Computed values

(101) surface of α-cristobalite SiO₂ with 4.9 Q³ silanols/nm², band of the antisymmetric N-C stretch of CH3 bonded to N (mixed with the rock of CH3 bonded to N; the higher in wavenumber of 2 such; one mode per cell) at the reacting site before the step O-Hf(C5H5)(NMe2)2* → O-HfH(C5H5)(NMe2)* + MeN=CH2 (earlier: HfCp(NMe2)3 binds at O-H and loses NMe2 as HNMe2), cell covering 1.6 square nanometres by r2SCAN+rVV10 → proportion of the band due to the named motion 74 %